First-principles data

Calculations on a (0 0 1)-oriented Ta2Ge surface (No. 139) with r2SCAN yield an E_surf of 1.8 J/m².
Calculations on a (1 1 1)-oriented ZrTa3N6 surface (No. 206) with r2SCAN yield an E_surf of 1.3 J/m².
Calculations on a (1 0 0)-oriented Te5O4F22 surface (No. 88) with r²SCAN+rVV10 yield an E_surf of 0.1 J/m².
Calculations on the (201) surface of Sc4Sb3Te (Cmmm) with r²SCAN+rVV10 yield an E_surf of 0.7 J/m².
Calculations on a (11-24)-oriented δ-AuSn surface (No. 194) with r2SCAN yield an E_surf of 0.7 J/m².
With RPBE, we obtain for the (11-1) surface of CuSn2Sb3 (Cc) an E_surf of 0.3 J/m².
With r2SCAN, we obtain for the (11-22) surface of Sc2Ti4O9 (P-3c1) an E_surf of 1.4 J/m².
With r²SCAN+rVV10, we obtain for a (1 0 0)-oriented Gd(SH)S surface (No. 14) an E_surf of 0.4 J/m².